Calculated properties

AgHf4N3 [#166] was studied in DFT (r2SCAN), where its net magnetization equals 0.00 μB per atom.
Within r2SCAN+U+rVV10, kagome-staircase Ni3V2O8 (remark: the magnetic order is undecided) is found to have a net magnetization of 0.15 μB per atom.
Be2GeSiN4 [#82] was studied in DFT (r2SCAN), where its net magnetization equals 0.00 μB per atom.
Within r2SCAN+U+rVV10, Mg2VWO6 [#1] is found to have a net magnetization of 0.30 μB per atom.
Within DFT (r2SCAN), Na2MgGeO4 [#7] is found to have a net magnetization of 0.00 μB per atom.
Within DFT (r2SCAN), ThAsSe [#129] is found to have a net magnetization of 0.00 μB per atom.
Within DFT (r2SCAN), UIrSi [#62] is found to have a net magnetization of 0.00 μB per atom.
Within DFT-PBEsol, Zr4CuP [#124] is found to have a net magnetization of 0.00 μB per atom.
Within PBE0, rhombohedral Al4C3 [#166] is found to have a net magnetization of 0.00 μB per atom.
Within DFT (r2SCAN), La2IrCu3 [#69] is found to have a net magnetization of 0.00 μB per atom.
Within BEEF-vdW, Sm3AlS6 [#36] (remark: 4f moments left out) is found to have a net magnetization of 0.00 μB per atom.
Within DFT (r2SCAN), Cs4PaO5 [#79] (remark: the magnetic order is undecided) is found to have a net magnetization of 0.10 μB per atom.
6H-SrMnO3 [#194] was studied in DFT (r2SCAN), where its net magnetization equals 0.00 μB per atom.
Within DFT (r2SCAN), 6H-perovskite Ba3MgRu2O9 is found to have a net magnetization of 0.00 μB per atom.
cubic Laves phase HfCr2 was studied in r2SCAN+rVV10, where its net magnetization equals 0.00 μB per atom.
LaSbS3 [#14] was studied in r2SCAN+rVV10, where its net magnetization equals 0.00 μB per atom.
Ca3Ag4 [#148] was studied in DFT (r2SCAN), where its net magnetization equals 0.00 μB per atom.
LiMnVO4 [#91] was studied in r2SCAN+U, where its net magnetization equals 0.00 μB per atom.
Sr5Nb4O15 [P-3c1] was studied in hybrid DFT (HSE06), where its net magnetization equals 0.00 μB per atom.
Ga11O15N [#1] was studied in hybrid DFT (HSE06), where its net magnetization equals 0.00 μB per atom.
Within DFT (r2SCAN), Sc2Co3Al [#166] (remark: the magnetic order is undecided) is found to have a net magnetization of 0.00 μB per atom.
HfSiAs [#129] was studied in r2SCAN+rVV10, where its net magnetization equals 0.00 μB per atom.
Within HSE06+D3, Ag2InGaS4 [I-4] is found to have a net magnetization of 0.00 μB per atom.
Within DFT (r2SCAN), AcNi2Ge2 [C2/c] is found to have a net magnetization of 0.00 μB per atom.